First-principles data

Q: What does r²SCAN+D3(BJ) give for a substitutional copper impurity at the mercury site (CuHg) in hexagonal mercuric oxide (1 in 12)?
A: The net spin moment of the cell is 1 μB and the largest spin moment on one atom is 0.622 μB.

Task: estimate the GGA-PBEsol result for a substitutional silver impurity at the cadmium site (AgCd) (site 2 of 3) in Cd3Zn4Te7 [R3m] (1 in 9) (remark: doubtful).
Answer: net spin moment of the cell 0.436 μB and largest spin moment on one atom 0.040 μB

Q: What does r²SCAN+rVV10 give for a substitutional titanium impurity at the chromium site (TiCr) in Ca2CrTaO6 [C2/m] (1 in 4) (remark: not the ground state; doubtful: the moment doesn't fit the electron count, so bands are partly filled on this k-mesh)?
A: The net spin moment of the cell is 9.778 μB and the largest spin moment on one atom is 2.518 μB.

Q: What does r²SCAN give for a substitutional silicon impurity at the antimony site (SiSb) (8-fold site) in RbSb [P21/c] (1 in 16)?
A: The net spin moment of the cell is 1 μB and the largest spin moment on one atom is 0.290 μB.

Task: estimate the DFT-LDA result for a substitutional bismuth impurity at the germanium site (BiGe) in α-quartz germanium dioxide (1 in 9).
Answer: net spin moment of the cell 1 μB and largest spin moment on one atom 0.241 μB

Q: What does r²SCAN give for a neutral arsenic vacancy (VAs) (site 2 of 3) in Al8P2As3Sb3 [Cm] (32-atom cell) (remark: doubtful)?
A: The net spin moment of the cell is 0.111 μB and the largest spin moment on one atom is 0.039 μB.

Task: estimate the GGA-PBEsol result for a substitutional silicon impurity at the indium site (SiIn) in indium niobate [Pnc2] (1 in 4).
Answer: net spin moment of the cell 1 μB and largest spin moment on one atom 0.183 μB

Q: What does DFT-LDA give for a neutral Ga vacancy (6-fold site) in MgZnGa4O8 [R3m] (56-atom cell)?
A: The net spin moment of the cell is 3 μB and the largest spin moment on one atom is 0.551 μB.

Task: estimate the GGA-PBEsol result for a substitutional antimony impurity at the tellurium site (SbTe) (site 5 of 6) in MgZn5Te6 [P3m1] (1 in 18) (remark: doubtful).
Answer: net spin moment of the cell 0.331 μB and largest spin moment on one atom 0.047 μB

Task: estimate the r²SCAN+rVV10 result for a neutral oxygen vacancy (VO) (next to 3 Mg and 3 Ni) in Mg2NiO3 [P-3m1] (54-atom cell).
Answer: net spin moment of the cell 16.07 μB and largest spin moment on one atom 1.666 μB

Task: estimate the r²SCAN result for a substitutional phosphorus impurity at the sulfur site (PS) (next to 3 Cd and 1 Mn) in Cd4MnS5 [I-4] (1 in 15).
Answer: net spin moment of the cell 14 μB and largest spin moment on one atom 4.345 μB

Q: What does MS-B86bl give for a substitutional titanium impurity at the vanadium site (Ti(V)) (site 1 of 3) in V3GaO8 [Cm] (16.7% Ti)?
A: The net spin moment of the cell is 3.001 μB and the largest spin moment on one atom is 0.988 μB.

Q: What does GGA-PBEsol give for a substitutional germanium impurity at the copper site (GeCu) in delafossite YCuO2 [R-3m] (1 in 7)?
A: The net spin moment of the cell is 1 μB.

Q: What does GGA-PBEsol give for W substituting for Mo in Mo2Ru3Ni [P-6m2] (25% W) (remark: doubtful)?
A: The net spin moment of the cell is 0.000 μB, the largest spin moment on one atom is 0.000 μB and the spin polarisation near the Fermi level is -5.13 %.

Task: estimate the r²SCAN result for Cu substituting for Cd (site 1 of 2) in MgCd2Zn3O6 [Pm] (1 in 4).
Answer: net spin moment of the cell 1 μB and largest spin moment on one atom 0.651 μB

Q: What does GGA-PBEsol give for S substituting for N (site 3 of 3) in Mg2LaNbN4 [Pmn21] (1 in 16)?
A: The net spin moment of the cell is 0.933 μB and the largest spin moment on one atom is 0.173 μB.